Sc6IrAg5 (Immm), neutral Ag vacancy (site 2 of 3), 24-atom cell; DFT-HSE06; electronic density of states near the Fermi level (within about 0.4 eV): 0.583 states/eV per atom